First-principles data

## tetragonal W3HfTa (space group I4mm), lattice parameters set to TaNbW3 values
rev-vdW-DF2 results
DOS within ~0.2 eV of EF: 0.812 states/eV per atom

## cubic Cu4PtNb (space group F-43m), -0.8% (110) biaxial strain
DFT-HSE06 results
DOS within ~0.2 eV of EF: 0.423 states/eV per atom
elastic strain energy: 1.737 meV atom⁻¹
average in-plane stress (tensile positive): -2.720 GPa

## RhPt5 (space group Cmmm)
TPSS results
DOS within ~0.2 eV of EF: 1.851 states/eV per atom

## tetragonal InCuBaSi2 (space group I-4m2), lattice parameters set to BaCuAlSi2 values
DFT-r2SCAN results
DOS within ~0.2 eV of EF: 0.182 states/eV per atom